- Lu2Cu2In [P4/mbm]: r2SCAN volumetric mass density 9.99 g/cm^3, energy relative to the most stable decomposition products -40 meV/atom, crystal binding energy relative to isolated atoms 4.20 eV/atom, DOS at the Fermi level 0.67 per eV per atom
- S$_2$Y$_3$Zn [Cmcm, No. 63]: r2SCAN volumetric mass density 5.00 g/cm^3, energy relative to the most stable decomposition products 10 meV/atom, crystal binding energy relative to isolated atoms 4.93 eV/atom, DOS at the Fermi level 0.54 per eV per atom
- H$_3$Nb$_4$S$_6$Se$_2$ [P6$_3$/mmc, No. 194]: optB88-vdW volumetric mass density 4.83 g/cm^3, energy relative to the most stable decomposition products 5 meV/atom, DOS at the Fermi level 0.37 per eV per atom
- Br$_2$Hg$_3$ [Fdd2, No. 43]: r2SCAN+D4 volumetric mass density 7.84 g/cm^3, energy relative to the most stable decomposition products 56 meV/atom
- carlfriesite (CaO$_8$Te$_3$): r2SCAN+rVV10 volumetric mass density 5.78 g/cm^3, energy relative to the most stable decomposition products -38 meV/atom, crystal binding energy relative to isolated atoms 4.32 eV/atom; vs experimental value: density 5.699 g/cm³ (carlfriesite, calculated from cell, X-ray)
- InGaAsP [R3m]: r2SCAN+rVV10 volumetric mass density 5.03 g/cm^3, energy relative to the most stable decomposition products 88 meV/atom, crystal binding energy relative to isolated atoms 3.42 eV/atom
- MgZr3Co8 [R3m]: r2SCAN volumetric mass density 7.78 g/cm^3, energy relative to the most stable decomposition products 16 meV/atom, crystal binding energy relative to isolated atoms 4.88 eV/atom, DOS at the Fermi level 0.99 per eV per atom
- F$_5$ThTl [P2$_1$/c, No. 14]: r2SCAN+rVV10 volumetric mass density 7.91 g/cm^3, energy relative to the most stable decomposition products -8 meV/atom, crystal binding energy relative to isolated atoms 5.67 eV/atom
- GaSiTe3 [P-31m]: r2SCAN+rVV10 volumetric mass density 5.47 g/cm^3, energy relative to the most stable decomposition products 51 meV/atom, crystal binding energy relative to isolated atoms 3.26 eV/atom
- Sc2RuAl3 [P63/mmc]: r2SCAN volumetric mass density 4.38 g/cm^3, energy relative to the most stable decomposition products -57 meV/atom, crystal binding energy relative to isolated atoms 4.89 eV/atom, DOS at the Fermi level 0.64 per eV per atom
- Pd4Au3Ga [I4/mmm]: r2SCAN+rVV10 volumetric mass density 14.52 g/cm^3, energy relative to the most stable decomposition products 14 meV/atom, crystal binding energy relative to isolated atoms 4.33 eV/atom, DOS at the Fermi level 0.16 per eV per atom
- C40 niobium digermanide: r2SCAN volumetric mass density 8.15 g/cm^3, energy relative to the most stable decomposition products -35 meV/atom, crystal binding energy relative to isolated atoms 5.05 eV/atom, DOS at the Fermi level 0.47 per eV per atom; vs experimental value: density 8.295 g/cm³ (CrSi2 type, X-ray density)
- Na$_5$Sn$_2$ [R-3m, No. 166]: rev-vdW-DF2 volumetric mass density 3.09 g/cm^3, energy relative to the most stable decomposition products 1 meV/atom, DOS at the Fermi level 0.26 per eV per atom
- Fe$_2$MoO$_9$Sr$_3$ [C2/m, No. 12]: r2SCAN volumetric mass density 5.59 g/cm^3, energy relative to the most stable decomposition products 9 meV/atom, crystal binding energy relative to isolated atoms 5.58 eV/atom
- HfPd$_6$Sc [P6$_3$/mmc, No. 194]: r2SCAN volumetric mass density 11.36 g/cm^3, energy relative to the most stable decomposition products 19 meV/atom, crystal binding energy relative to isolated atoms 5.25 eV/atom, DOS at the Fermi level 0.21 per eV per atom
- Ni5Sn [C2/m]: r2SCAN volumetric mass density 9.58 g/cm^3, energy relative to the most stable decomposition products 56 meV/atom, crystal binding energy relative to isolated atoms 4.45 eV/atom, DOS at the Fermi level 1.05 per eV per atom
- INZn$_2$ [Pnma, No. 62]: r2SCAN volumetric mass density 5.69 g/cm^3, energy relative to the most stable decomposition products -57 meV/atom, crystal binding energy relative to isolated atoms 2.59 eV/atom
- Al$_6$CuRu$_5$ [P-3m1, No. 164]: r2SCAN volumetric mass density 7.68 g/cm^3, energy relative to the most stable decomposition products 13 meV/atom, crystal binding energy relative to isolated atoms 5.44 eV/atom, DOS at the Fermi level 0.39 per eV per atom
- Ba$_2$NiWO$_6$ (barium nickel tungstate) [Fm-3m, No. 225]: r2SCAN+U volumetric mass density 7.70 g/cm^3, energy relative to the most stable decomposition products -31 meV/atom
- BiSc$_2$Se [R-3m, No. 166]: r2SCAN volumetric mass density 6.66 g/cm^3, energy relative to the most stable decomposition products 53 meV/atom, crystal binding energy relative to isolated atoms 4.51 eV/atom, DOS at the Fermi level 0.52 per eV per atom
- GaMg$_8$ [I4/mmm, No. 139]: r2SCAN volumetric mass density 2.28 g/cm^3, energy relative to the most stable decomposition products 34 meV/atom, crystal binding energy relative to isolated atoms 1.86 eV/atom, DOS at the Fermi level 0.35 per eV per atom
- Hf3IrCu2 [P-3m1]: r2SCAN volumetric mass density 13.98 g/cm^3, energy relative to the most stable decomposition products 29 meV/atom, DOS at the Fermi level 0.72 per eV per atom
- CuLuSe$_3$Sr [Cmcm, No. 63]: r2SCAN volumetric mass density 6.56 g/cm^3, energy relative to the most stable decomposition products -31 meV/atom, crystal binding energy relative to isolated atoms 4.69 eV/atom
- Sb$_3$Sc$_4$Te [Cmmm, No. 65]: r2SCAN volumetric mass density 5.49 g/cm^3, energy relative to the most stable decomposition products 8 meV/atom, crystal binding energy relative to isolated atoms 4.45 eV/atom, DOS at the Fermi level 0.29 per eV per atom